Relaxed structures from a DFT study of interstitial C near the interface of Al2O3 on 4H-SiC(0001)

They can include metastable forms and reference structures, such as a clean host or a free molecule. Learned potentials proposed many of the starting structures, and made any amorphous part.

A periodic cell (Al50C76H4O81Si75, charge +1, net moment 1 μB), relaxed in r2SCAN:
286
Lattice="11.0974 0 0 -0.4268 11.0892 0 0.2194 0.2714 24.2736" pbc="T T T"
C 4.244 4.316 0.027
C 8.157 0.767 0.118
C 10.309 3.053 0.213
C 7.303 3.714 0.2
C 6.44 6.601 0.207
C 3.372 7.487 0.15
C 0.397 8.19 0.189
C 5.56 9.593 0.173
C 0.032 0.056 0.283
C 5.162 1.48 0.313
C 2.184 2.288 0.344
C 8.633 8.879 0.263
C 2.569 10.436 0.276
C 1.272 5.205 0.359
C 9.44 5.956 0.419
Si 4.64 6.083 0.417
Si 6.469 0.232 0.799
Si 8.594 2.49 0.783
Si 5.599 3.239 0.804
Si 1.656 6.997 0.83
Si 6.846 8.363 0.787
Si 8.975 10.652 0.848
Si 0.435 1.806 0.872
Si 2.615 4.006 0.946
Si 7.717 5.41 0.888
Si 3.907 9.152 0.883
Si 0.851 9.87 0.875
Si 3.474 1.039 0.964
Si 10.688 4.712 1.04
Si 9.883 7.679 0.981
C 4.227 6.097 2.209
C 6.461 0.28 2.726
C 8.6 2.502 2.725
C 5.608 3.284 2.738
C 6.915 8.443 2.728
C 3.469 1.056 2.815
C 0.481 1.78 2.77
C 2.595 3.981 2.81
C 7.822 5.447 2.786
C 1.646 6.996 2.76
C 9.852 7.71 2.841
C 3.885 9.167 2.784
C 0.911 9.918 2.773
C 9.025 10.658 2.752
C 10.736 4.724 2.876
C 5.174 6.338 3.093
Si 1.752 0.55 3.418
Si 9.867 1.287 3.398
Si 6.894 2.009 3.364
Si 3.92 2.79 3.436
Si 9.046 4.202 3.437
Si 2.814 5.73 3.395
Si 8.164 7.2 3.428
Si 2.167 8.687 3.427
Si 10.297 9.435 3.423
Si 7.333 10.174 3.39
Si 4.329 10.909 3.414
Si 0.896 3.476 3.455
Si 6.229 4.888 3.496
Si -0.001 6.48 3.467
Si 5.252 8.12 3.543
C 1.763 0.556 5.307
C 9.877 1.3 5.299
C 6.887 2.027 5.277
C 3.912 2.783 5.317
C 0.922 3.508 5.33
C 9.023 4.24 5.325
C 3.05 5.754 5.269
C 0.054 6.471 5.341
C 8.156 7.211 5.321
C 2.194 8.692 5.318
C 10.303 9.438 5.311
C 7.322 10.168 5.292
C 4.325 10.914 5.305
C 6.059 4.973 5.351
C 5.194 8.012 5.388
Si 6.464 0.305 5.928
Si 3.47 1.054 5.936
Si 0.486 1.783 5.947
Si 8.589 2.518 5.94
Si 2.63 4.012 5.939
Si 4.766 6.242 5.929
Si 9.871 7.714 5.949
Si 0.911 9.923 5.946
Si 9.024 10.669 5.936
Si 5.621 3.25 5.956
Si 10.731 4.739 5.96
Si 7.763 5.485 5.968
Si 1.763 6.975 5.955
Si 6.909 8.463 5.981
Si 3.888 9.211 5.982
C 6.454 0.303 7.811
C 3.472 1.054 7.817
C 0.491 1.785 7.826
C 8.581 2.524 7.825
C 5.621 3.269 7.83
C 2.629 4.016 7.821
C 10.73 4.742 7.836
C 7.754 5.493 7.835
C 4.757 6.231 7.817
C 1.772 6.957 7.833
C 9.876 7.715 7.821
C 6.893 8.449 7.849
C 0.917 9.915 7.827
C 9.018 10.667 7.818
C 3.89 9.194 7.856
Si 5.184 1.543 8.448
Si 8.15 0.796 8.456
Si 2.202 2.287 8.457
Si 10.294 3.008 8.453
Si 7.324 3.781 8.478
Si 4.338 4.504 8.456
Si 1.341 5.232 8.471
Si 9.457 5.995 8.469
Si 6.471 6.716 8.479
Si 3.475 7.459 8.475
Si 0.485 8.187 8.467
Si 8.596 8.943 8.472
Si 5.607 9.675 8.489
Si 2.612 10.428 8.481
Si 10.733 11.143 8.454
C 8.127 0.79 10.348
C 5.183 1.558 10.314
C 10.28 2.996 10.332
C 4.336 4.498 10.347
C 9.468 6.011 10.334
C 8.586 8.948 10.342
C 10.736 11.128 10.334
C 2.207 2.292 10.363
C 7.33 3.804 10.386
C 1.339 5.215 10.371
C 6.473 6.71 10.361
C 3.466 7.452 10.369
C 0.493 8.173 10.358
C 5.595 9.666 10.388
C 2.614 10.436 10.378
Si 0.485 1.773 10.92
Si 8.562 2.511 10.915
Si 5.627 3.276 10.94
Si 9.005 10.667 10.93
Si 6.413 0.306 11.001
Si 3.494 1.077 10.976
Si 2.632 4.013 10.961
Si 10.702 4.736 10.959
Si 4.771 6.227 10.969
Si 1.76 6.928 10.981
Si 9.869 7.731 10.984
Si 6.883 8.432 11.019
Si 3.885 9.176 10.98
Si 0.913 9.893 10.972
Si 7.796 5.547 11.052
H 0.523 1.729 12.394
O 10.598 4.681 12.541
H 4.736 6.197 12.46
O 6.188 0.365 12.63
O 8.435 2.453 12.572
O 5.609 3.208 12.609
O 2.774 4.027 12.639
O 1.834 6.879 12.643
O 9.757 7.904 12.635
O 6.915 8.291 12.615
O 3.764 9.268 12.629
O 0.889 9.692 12.615
O 9.076 10.75 12.561
O 3.633 1.165 12.651
O 8.018 5.704 12.683
Al 4.253 10.843 13.493
Al 4.01 2.917 13.577
Al 8.123 7.439 13.574
Al 9.355 4.134 13.666
Al 2 8.495 13.697
Al 10.171 9.45 13.71
Al 9.57 1.067 13.767
Al 6.906 2.371 13.763
Al 2.55 5.443 13.937
O 10.329 2.645 14.135
O 10.494 11.143 14.416
O 7.967 1.042 14.616
O 5.14 1.96 14.642
O 7.738 3.781 14.599
O 8.697 8.928 14.625
O 2.71 10.158 14.612
O 3.935 4.417 14.732
O 2.871 7.106 14.738
O 0.464 8.756 14.788
O 2.047 1.72 14.881
Al 1.107 11.095 14.877
O 1.263 4.579 14.965
O 9.757 5.263 15.049
Al 0.707 2.832 15.057
O 5.151 10.473 15.143
O 7.611 6.837 15.244
Al 7.93 5.152 15.729
Al 6.687 11.19 15.781
Al 0.13 5.518 15.979
Al 3.822 9.626 16.072
Al 8.138 8.395 16.222
Al 4.739 1.392 16.251
Al 4.441 4.42 16.417
Al 2.84 7.179 16.495
O 10.946 2.404 16.627
Al 0.369 8.63 16.612
O 0.587 10.699 16.615
O 0.977 6.903 16.65
O 6.231 4.407 16.757
O 4.533 8.012 16.812
O 6.397 1.389 16.896
O 2.315 8.9 16.875
O 7.365 10.024 16.901
O 3.468 11.135 17.032
O 4.054 2.798 17.127
O 9.694 8.463 17.151
O 8.877 5.069 17.313
O 3.253 5.552 17.272
Al 0.221 0.96 17.555
O 0.332 4.713 17.632
Al 6.844 2.962 17.677
Al 10.023 3.58 17.741
O 7.289 7.454 17.717
Al 1.912 10.475 17.857
O 8.519 2.626 18.078
Al 5.624 7.781 18.192
Al 8.644 6.485 18.35
O 1.833 1.141 18.367
Al 1.865 5.185 18.399
O 9.654 11.228 18.547
Al 3.279 2.14 18.565
O 0.562 9.081 18.605
Al 7.108 10.319 18.677
O 5.532 9.486 18.873
Al 9.882 9.081 18.965
O 10.614 2.623 19.227
O 2.377 3.577 19.2
O 6.159 3.456 19.349
O 4.608 1.192 19.43
Al 9.138 1.47 19.391
O 9.816 7.249 19.419
O 2.65 10.059 19.382
O 5.363 6.454 19.499
O 7.356 0.816 19.557
O 8.174 9.311 19.61
Al 4.291 10.48 19.634
O 1.667 6.448 19.672
O 8.139 5.505 19.755
Al 1.763 8.416 19.793
Al 6.478 5.11 19.924
Al 1.007 2.83 20.082
Al 5.928 2.019 20.416
O 3.396 8.151 20.513
Al 9.423 6.281 20.909
O 1.484 1.347 21.017
Al 4.399 6.89 21.007
O 10.187 9.693 20.97
O 9.595 1.163 21.201
O 0.672 4.169 21.172
Al 1.476 5.816 21.407
Al 8.494 9.186 21.401
O 4.507 10.344 21.406
Al 11.128 0.264 21.478
O 1.346 9.056 21.477
O 4.379 2.503 21.561
O 3.4 5.47 21.569
O 10.997 6.832 21.738
O 8.266 7.396 21.691
O 7.178 2.327 21.791
O 6.452 5.138 21.764
O 5.683 7.855 21.875
Al 3 9.367 21.948
O 9.241 4.677 22.011
O 7.243 10.352 21.964
Al 2.947 1.398 22.096
Al 8.236 0.934 22.372
Al 7.648 3.944 22.499
Al 3.873 3.995 22.512
Al 6.882 6.771 22.535
Al -0.032 8.529 22.499
Al 5.724 9.593 22.468
Al 10.836 4.178 22.714
O 3.417 8.086 23.041
O 2.743 10.938 23.023
O 0.384 0.324 23.134
O 2.539 2.769 23.139
O 9.325 9.134 23.124
O 1.22 5.239 23.205
H 5.355 1.752 23.491
H 9.731 6.282 23.606

A periodic cell (Al50C76H4O81Si75, charge -2), relaxed in r2SCAN:
286
Lattice="11.0974 0 0 -0.4268 11.0892 0 0.2194 0.2714 24.2736" pbc="T T T"
C 6.632 6.663 0.103
C 8.192 0.867 0.17
C 10.359 3.137 0.237
C 7.374 3.772 0.194
C 0.335 8.313 0.181
C 5.558 9.675 0.24
C 0.043 0.17 0.327
C 5.199 1.492 0.346
C 1.305 5.342 0.309
C 8.59 8.982 0.292
C 2.236 2.455 0.408
C 9.502 6.033 0.416
C 3.22 7.776 0.373
C 2.549 10.59 0.397
Si 6.501 0.288 0.843
Si 8.641 2.578 0.806
Si 5.662 3.244 0.768
Si 6.834 8.4 0.788
Si 0.491 1.92 0.907
Si 2.773 4.307 0.907
Si 7.779 5.491 0.856
Si 1.631 7.135 0.858
Si 0.834 9.969 0.917
Si 8.985 10.74 0.877
Si 3.482 1.18 1.016
Si 10.746 4.814 1.03
Si 9.855 7.776 0.975
Si 3.863 9.331 0.963
C 3.893 6.503 1.208
C 8.593 2.599 2.738
C 5.58 3.359 2.696
C 4.601 6.433 2.679
C 6.859 8.508 2.724
C 6.457 0.378 2.759
C 0.477 1.882 2.799
C 2.618 4.124 2.797
C 7.708 5.548 2.758
C 1.65 7.072 2.796
C 9.827 7.786 2.843
C 3.859 9.318 2.835
C 0.873 10.005 2.807
C 9.001 10.743 2.778
C 3.455 1.153 2.858
C 10.703 4.821 2.872
Si 5.945 5.128 3.276
Si 1.737 0.638 3.425
Si 9.854 1.379 3.4
Si 6.873 2.123 3.352
Si 3.888 2.896 3.408
Si 0.915 3.601 3.429
Si 8.974 4.317 3.413
Si 2.972 5.871 3.372
Si 8.112 7.278 3.393
Si 5.14 8.064 3.38
Si 2.146 8.77 3.42
Si 10.264 9.51 3.428
Si 7.293 10.23 3.381
Si 4.321 11.008 3.435
Si 0.006 6.565 3.462
C 5.969 5.092 5.229
C 1.735 0.628 5.317
C 9.845 1.374 5.305
C 6.854 2.116 5.271
C 3.874 2.865 5.308
C 0.889 3.587 5.323
C 8.977 4.322 5.31
C 2.991 5.82 5.306
C 0.013 6.546 5.346
C 8.122 7.285 5.298
C 5.145 8.034 5.294
C 2.158 8.762 5.323
C 10.268 9.507 5.32
C 7.284 10.234 5.29
C 4.302 10.992 5.323
Si 6.437 0.386 5.91
Si 3.445 1.134 5.921
Si 0.458 1.86 5.927
Si 8.553 2.6 5.916
Si 5.58 3.363 5.89
Si 2.592 4.098 5.927
Si 10.691 4.815 5.933
Si 7.684 5.561 5.894
Si 4.702 6.308 5.901
Si 1.728 7.035 5.943
Si 9.828 7.778 5.929
Si 6.846 8.514 5.92
Si 3.87 9.259 5.928
Si 0.882 9.989 5.933
Si 8.986 10.735 5.92
C 6.429 0.371 7.803
C 3.442 1.118 7.812
C 0.461 1.846 7.817
C 8.548 2.589 7.814
C 5.587 3.346 7.796
C 2.593 4.073 7.827
C 10.694 4.802 7.824
C 7.702 5.553 7.795
C 4.72 6.292 7.809
C 1.732 7.021 7.837
C 9.835 7.773 7.811
C 6.848 8.508 7.814
C 3.869 9.249 7.828
C 0.885 9.975 7.82
C 8.986 10.728 7.812
Si 11.13 0.112 8.435
Si 8.123 0.857 8.435
Si 5.157 1.614 8.416
Si 2.17 2.348 8.442
Si 10.263 3.068 8.425
Si 7.284 3.845 8.449
Si 4.304 4.566 8.44
Si 9.411 6.048 8.436
Si 6.429 6.778 8.447
Si 0.447 8.246 8.449
Si 8.553 8.998 8.441
Si 2.587 10.48 8.448
Si 1.307 5.291 8.461
Si 3.442 7.52 8.453
Si 5.577 9.736 8.46
C 8.109 0.838 10.337
C 5.157 1.608 10.294
C 10.254 3.039 10.302
C 9.43 6.049 10.315
C 6.439 6.766 10.335
C 0.455 8.225 10.342
C 8.553 8.992 10.321
C 10.711 11.176 10.324
C 2.179 2.338 10.355
C 7.296 3.847 10.379
C 4.309 4.546 10.35
C 1.306 5.263 10.378
C 3.438 7.509 10.356
C 5.574 9.725 10.374
C 2.588 10.476 10.352
Si 3.463 1.11 10.937
Si 0.456 1.821 10.901
Si 8.546 2.557 10.886
Si 5.596 3.315 10.942
Si 10.663 4.771 10.94
Si 8.986 10.704 10.909
Si 6.396 0.364 10.974
Si 2.606 4.056 10.956
Si 7.751 5.596 11.027
Si 4.741 6.283 10.952
Si 1.729 6.988 10.964
Si 9.835 7.768 10.951
Si 6.854 8.479 11.003
Si 3.867 9.232 10.961
Si 0.888 9.937 10.959
H 0.484 1.779 12.376
H 4.717 6.254 12.444
O 10.533 4.639 12.519
O 9.077 10.743 12.548
O 6.211 0.465 12.626
O 3.598 1.168 12.612
O 8.45 2.471 12.553
O 5.581 3.177 12.622
O 2.771 4.02 12.643
O 1.798 6.955 12.615
O 9.724 7.909 12.608
O 6.893 8.341 12.604
O 3.787 9.335 12.61
O 0.88 9.732 12.604
O 7.927 5.758 12.653
Al 4.256 10.9 13.529
Al 3.986 2.817 13.563
Al 9.348 3.996 13.647
Al 8.074 7.424 13.55
Al 6.899 2.252 13.684
Al 2.003 8.474 13.667
Al 10.145 9.408 13.686
Al 9.58 0.982 13.802
Al 2.569 5.307 14.006
O 10.33 2.553 14.175
O 10.462 11.058 14.47
O 7.962 0.965 14.6
O 5.036 1.734 14.61
O 7.705 3.695 14.565
O 8.672 8.886 14.621
O 2.72 10.072 14.622
O 2.885 6.966 14.733
O 0.465 8.732 14.737
O 3.927 4.242 14.771
O 2.035 1.567 14.892
Al 1.084 10.941 14.922
O 1.25 4.444 14.968
O 9.744 5.162 14.983
Al 0.721 2.69 15.096
O 7.625 6.775 15.233
O 5.164 10.364 15.15
Al 7.957 5.073 15.68
Al 6.695 11.1 15.777
Al 0.089 5.395 15.961
Al 3.822 9.49 16.077
Al 8.145 8.334 16.234
Al 4.723 1.21 16.277
Al 4.439 4.236 16.459
O 0.912 6.806 16.549
Al 2.809 7.037 16.504
Al 0.348 8.533 16.549
O 11.024 2.237 16.67
O 0.607 10.527 16.661
O 6.221 4.269 16.777
O 2.271 8.739 16.803
O 6.402 1.297 16.87
O 4.516 7.897 16.855
O 7.36 9.945 16.91
O 9.71 8.435 17.133
O 3.485 10.944 17.087
O 4.048 2.604 17.175
O 8.932 4.988 17.242
O 3.245 5.389 17.235
Al 0.307 0.797 17.633
O 0.363 4.592 17.593
Al 6.858 2.84 17.71
Al 10.075 3.458 17.745
O 7.281 7.356 17.712
Al 1.939 10.147 17.978
O 8.556 2.557 18.075
Al 5.629 7.709 18.238
Al 8.653 6.379 18.309
Al 1.907 4.974 18.395
O 1.917 0.808 18.479
Al 3.308 1.887 18.636
O 9.675 11.143 18.578
Al 7.108 10.263 18.696
O 0.575 9.016 18.761
O 5.568 9.388 18.934
Al 9.88 9.019 19.024
O 10.683 2.535 19.216
O 2.367 3.35 19.151
O 9.853 7.148 19.313
O 2.868 9.383 19.329
Al 9.189 1.403 19.422
O 6.124 3.347 19.353
O 7.384 0.796 19.5
O 4.63 0.92 19.516
O 1.789 6.3 19.55
O 5.318 6.412 19.592
O 8.176 9.252 19.601
O 8.175 5.391 19.674
Al 4.282 10.217 19.815
Al 6.521 5.017 19.931
Al 1.62 8.232 20.089
Al 1.017 2.768 20.174
Al 6 1.896 20.456
Al 9.573 6.222 20.846
O 1.519 1.271 21.036
O 10.118 9.631 21.014
Al 4.238 6.452 21.083
O 9.701 1.196 21.205
O 0.714 4.166 21.159
O 3.369 4.95 21.367
Al 1.629 5.815 21.39
O 2.846 7.491 21.369
O 0.124 6.991 21.493
Al 8.255 9.128 21.452
Al 10.739 11.265 21.52
O 4.448 2.212 21.608
O 1.368 9.328 21.634
O 4.334 9.89 21.553
O 7.291 2.432 21.747
O 6.614 5.136 21.691
O 8.539 7.266 21.719
O 6.551 8.482 21.716
O 7.194 10.743 21.927
O 9.384 4.677 21.969
Al 2.915 1.239 22.188
Al 8.362 1.119 22.435
Al 6.916 6.919 22.396
Al 3.952 3.726 22.509
Al 7.757 4.034 22.493
Al 10.977 8.612 22.472
Al 2.938 9.02 22.522
Al 5.828 9.819 22.546
O 5.002 6.795 22.591
Al 10.932 4.19 22.732
O 9.199 9.242 23.135
O 0.403 0.441 23.169
O 2.562 2.694 23.155
O 1.207 5.354 23.159
O 2.798 10.867 23.168
H 5.378 1.729 23.528
H 9.733 6.357 23.599
C 4.616 4.486 24.15
Si 5.151 6.237 24.171

A periodic cell (Al50C76H4O81Si75, charge -2), relaxed in r2SCAN:
286
Lattice="11.0974 0 0 -0.4268 11.0892 0 0.2194 0.2714 24.2736" pbc="T T T"
C 8.143 0.811 0.108
C 10.323 3.125 0.222
C 7.241 3.745 0.239
C 6.505 6.683 0.215
C 0.46 8.247 0.193
C 5.572 9.631 0.204
C 0.085 0.141 0.29
C 8.68 8.956 0.271
C 5.153 1.563 0.383
C 2.195 2.356 0.411
C 4.341 4.512 0.436
C 1.304 5.281 0.382
C 9.454 6.004 0.448
C 2.593 10.486 0.35
C 3.468 7.511 0.467
Si 8.577 2.565 0.734
Si 6.461 0.283 0.818
Si 6.9 8.411 0.796
Si 8.997 10.721 0.829
Si 0.439 1.899 0.924
Si 7.716 5.455 0.893
Si 4.814 6.229 0.94
Si 1.704 7.038 0.921
Si 0.877 9.92 0.914
Si 3.475 1.103 1.017
Si 5.606 3.296 1.029
Si 2.643 4.093 1.014
Si 9.919 7.722 0.965
Si 3.936 9.238 0.986
Si 10.708 4.773 1.056
C 8.595 2.545 2.727
C 6.911 8.462 2.739
C 9.03 10.704 2.749
C 6.467 0.32 2.753
C 0.483 1.833 2.815
C 7.728 5.487 2.81
C 4.765 6.266 2.838
C 1.747 6.996 2.827
C 9.885 7.734 2.842
C 0.91 9.952 2.807
C 3.468 1.087 2.869
C 5.609 3.277 2.888
C 2.611 4.047 2.882
C 10.72 4.769 2.901
C 3.9 9.235 2.85
Si 1.752 0.588 3.443
Si 9.861 1.337 3.404
Si 6.909 2.041 3.414
Si 8.997 4.255 3.438
Si 8.165 7.222 3.414
Si 5.202 7.986 3.431
Si 2.187 8.719 3.449
Si 10.294 9.467 3.424
Si 7.323 10.186 3.383
Si 3.9 2.814 3.49
Si 0.909 3.544 3.487
Si 6.036 5.019 3.465
Si 3.05 5.781 3.458
Si 0.055 6.504 3.48
Si 4.344 10.946 3.454
C 1.764 0.583 5.331
C 9.873 1.328 5.313
C 6.895 2.048 5.323
C 9.013 4.268 5.339
C 8.164 7.233 5.319
C 5.189 7.982 5.331
C 2.195 8.716 5.34
C 10.3 9.466 5.317
C 7.319 10.188 5.296
C 4.334 10.94 5.341
C 3.901 2.805 5.369
C 0.917 3.539 5.365
C 6.034 5.02 5.353
C 3.05 5.767 5.352
C 0.06 6.5 5.359
Si 6.471 0.327 5.947
Si 9.87 7.737 5.943
Si 6.892 8.469 5.949
Si 0.911 9.947 5.947
Si 9.018 10.693 5.932
Si 3.472 1.077 5.961
Si 0.484 1.812 5.952
Si 8.589 2.548 5.955
Si 5.62 3.292 5.963
Si 2.625 4.041 5.98
Si 10.725 4.771 5.964
Si 7.742 5.51 5.958
Si 4.76 6.255 5.97
Si 1.769 6.991 5.972
Si 3.908 9.21 5.958
C 6.458 0.323 7.831
C 3.474 1.074 7.84
C 0.493 1.809 7.831
C 8.584 2.55 7.843
C 5.622 3.296 7.85
C 10.734 4.771 7.845
C 7.751 5.516 7.84
C 9.875 7.739 7.819
C 6.886 8.467 7.838
C 3.903 9.204 7.845
C 0.917 9.939 7.825
C 9.017 10.691 7.817
C 2.631 4.035 7.864
C 4.76 6.248 7.859
C 1.773 6.982 7.854
Si 10.3 3.036 8.445
Si 10.733 11.168 8.444
Si 8.153 0.818 8.462
Si 5.189 1.569 8.462
Si 2.2 2.308 8.474
Si 7.321 3.805 8.494
Si 4.342 4.519 8.501
Si 1.347 5.257 8.492
Si 9.456 6.018 8.464
Si 6.473 6.739 8.488
Si 3.48 7.48 8.488
Si 0.485 8.214 8.459
Si 8.592 8.965 8.458
Si 5.608 9.693 8.492
Si 2.621 10.438 8.467
C 5.183 1.575 10.327
C 10.294 3.024 10.311
C 9.477 6.031 10.331
C 0.494 8.209 10.337
C 8.591 8.972 10.331
C 10.737 11.158 10.321
C 8.133 0.811 10.355
C 2.203 2.31 10.378
C 7.33 3.819 10.409
C 4.345 4.506 10.409
C 1.351 5.241 10.395
C 6.479 6.731 10.37
C 3.474 7.475 10.377
C 5.599 9.687 10.399
C 2.621 10.443 10.353
Si 0.48 1.798 10.914
Si 8.589 2.536 10.889
Si 0.919 9.927 10.946
Si 9.015 10.688 10.925
Si 6.412 0.328 11.013
Si 3.489 1.077 10.954
Si 5.631 3.271 11.03
Si 2.635 4.024 11.01
Si 10.714 4.757 10.954
Si 7.804 5.567 11.048
Si 4.775 6.25 10.992
Si 1.759 6.973 10.981
Si 9.883 7.755 10.96
Si 6.893 8.455 11.016
Si 3.888 9.197 10.995
H 0.466 1.764 12.393
O 8.542 2.464 12.549
O 10.616 4.645 12.532
H 4.75 6.241 12.483
O 6.208 0.417 12.643
O 3.567 1.111 12.608
O 1.803 6.987 12.62
O 9.8 7.924 12.605
O 6.955 8.327 12.608
O 3.755 9.285 12.638
O 0.9 9.776 12.586
O 9.123 10.774 12.558
O 5.665 3.126 12.678
O 2.733 3.983 12.691
O 8.038 5.731 12.669
Al 7.013 2.378 13.644
Al 8.164 7.465 13.554
Al 2.115 8.525 13.639
Al 4.287 10.945 13.617
Al 9.374 4.156 13.668
Al 10.238 9.486 13.665
Al 9.611 1.083 13.782
Al 3.593 2.596 13.818
Al 2.609 5.313 14.034
O 10.299 2.671 14.264
O 10.534 11.181 14.434
O 7.752 3.785 14.544
O 7.97 1.054 14.561
O 8.786 8.929 14.579
O 2.796 10.18 14.616
O 4.785 1.564 14.724
O 2.07 1.761 14.701
O 2.959 6.992 14.691
O 0.574 8.88 14.735
Al 1.159 11.022 14.848
O 3.828 4.155 14.866
O 1.221 4.549 14.948
O 9.718 5.362 14.968
Al 0.712 2.814 15.119
O 5.294 10.251 15.071
O 7.589 6.882 15.182
Al 7.853 5.188 15.655
Al 6.679 11.173 15.709
Al 0.09 5.561 15.883
Al 3.953 9.519 16.044
Al 8.233 8.44 16.184
Al 4.683 1.347 16.479
Al 4.387 4.295 16.548
O 0.976 6.92 16.487
Al 2.886 7.114 16.46
O 6.197 4.344 16.616
Al 0.473 8.657 16.554
O 0.798 10.725 16.612
O 0.104 2.349 16.742
O 6.414 1.385 16.803
O 4.6 7.917 16.757
O 2.373 8.82 16.77
O 7.461 10.067 16.82
O 9.818 8.602 17.064
O 3.648 10.934 17.106
O 8.765 5.003 17.215
O 3.187 5.481 17.215
O 4.088 2.72 17.434
Al 6.96 2.966 17.492
O 0.203 4.79 17.512
O 7.46 7.533 17.622
Al 0.519 0.907 17.661
Al 10.022 3.564 17.682
O 8.614 2.47 17.794
Al 2.099 10.294 17.924
Al 5.738 7.641 18.107
Al 1.775 5.145 18.305
Al 8.725 6.459 18.284
O 2.102 0.911 18.552
O 0.653 9.142 18.625
Al 7.159 10.222 18.569
O 9.878 11.262 18.604
Al 9.961 9.124 18.905
O 5.657 9.353 18.863
O 2.112 3.528 19.019
Al 3.33 2.126 19.094
O 5.581 6.237 19.101
O 6.389 3.347 19.216
Al 9.227 1.455 19.277
O 10.46 2.794 19.281
O 9.855 7.322 19.323
O 2.947 9.496 19.278
O 7.528 0.745 19.378
O 1.537 6.497 19.403
O 4.851 0.955 19.509
O 8.269 9.367 19.545
O 8.353 5.457 19.652
Al 4.408 10.256 19.717
Al 6.662 5.078 19.779
Al 1.707 8.313 19.888
Al 6.285 1.811 20.094
Al 0.862 2.954 20.133
O 1.034 1.372 20.936
Al 9.488 6.359 20.875
O 3.36 2.319 21.007
O 10.144 9.705 20.997
O 3.178 5.223 21.114
O 9.373 1.156 21.208
O 0.735 4.283 21.207
Al 1.545 6.001 21.208
O 2.834 7.61 21.182
Al 8.447 9.205 21.352
Al 10.878 0.285 21.494
O 6.746 5.131 21.524
O 1.348 9.488 21.47
O 4.407 9.983 21.455
O 0.069 7.113 21.551
O 8.263 7.469 21.639
O 6.789 2.169 21.793
O 5.629 7.695 21.874
O 7.132 10.307 21.926
O 9.47 5.048 22.05
Al 4.141 6.541 21.997
Al 3.441 3.788 22.094
Al 2.295 1.171 22.213
Al 2.923 9.213 22.167
Al 8.036 0.939 22.386
Al 0 8.688 22.436
Al 6.918 6.661 22.474
Al 5.693 9.406 22.514
Al 6.494 3.873 22.714
Al 10.875 4.36 22.722
O 0.557 0.493 23.1
O 9.347 9.272 23.125
O 2.775 10.892 23.116
O 2.462 2.647 23.203
C 4.726 4.789 23.161
O 1.272 5.38 23.218
O 3.601 7.957 23.298
H 5.274 1.837 23.564
H 9.686 6.251 23.626
